Calculated properties

lead germanide (PbGe) (space group P3m1) was studied in BLYP, where its density of states within about 0.2 eV of the Fermi energy equals 0.489 states/eV per atom.

La2InAl (space group P4/mmm) was studied in SCAN+rVV10, where its density of states within about 0.2 eV of the Fermi energy equals 0.441 states/eV per atom and its average electron speed at the Fermi level equals 3.959 10⁵ m/s.

Within PBEsol, VW (space group Fd-3m) (+0.75% biaxial strain in the (111) plane) is found to have a density of states within about 0.2 eV of the Fermi energy of 0.880 states/eV per atom, an average electron speed at the Fermi level of 5.210 10⁵ m/s, a total energy per atom referenced to zero strain of 1.647 meV atom⁻¹ and an average in-plane normal stress (+ tensile, − compressive) of 2.401 GPa.

CrFeCoPb (space group F-43m) was studied in MGGAC (remark: doubtful: the cells may be in different spin or electronic states, so their differences needn't come from the stated change), where its density of states within about 0.2 eV of the Fermi energy equals 1.087 states/eV per atom, its average electron speed at the Fermi level equals 2.284 10⁵ m/s, its spin polarization near the Fermi level equals -34.71 % and its largest atomic spin magnetic moment equals 2.602 μB.

Within r²SCAN, ZrPtGa intermetallic (space group P6_3/mmc) (+0.75% axial strain in the [11-20] direction) is found to have a density of states within about 0.2 eV of the Fermi energy of 0.549 states/eV per atom, a total energy per atom referenced to zero strain of 0.673 meV atom⁻¹ and an axial stress under uniaxial loading (tensile positive) of 1.643 GPa.

Within mBEEF, zirconium telluride (Zr2Te) (space group P-3m1) is found to have a density of states within about 0.2 eV of the Fermi energy of 0.454 states/eV per atom and an average electron speed at the Fermi level of 2.330 10⁵ m/s.

As3Ga3InN (space group Amm2) was studied in PBEsol, where its density of states within about 0.2 eV of the Fermi energy equals 0.228 states/eV per atom, its polycrystalline shear modulus in the Voigt-Reuss-Hill approximation equals 21.93 GPa, its modulus of elasticity (Hill average) equals 59.57 GPa, its Voigt-Reuss-Hill Poisson ratio ν_VRH equals 0.358, its theoretical Vickers hardness (Hv, empirical model) equals 3.311 GPa and its longitudinal acoustic velocity (polycrystalline average) equals 4.203 km s⁻¹.

Within GAM, SrCu3 (space group R-3m) is found to have a density of states within about 0.2 eV of the Fermi energy of 0.414 states/eV per atom and an average electron speed at the Fermi level of 7.103 10⁵ m/s.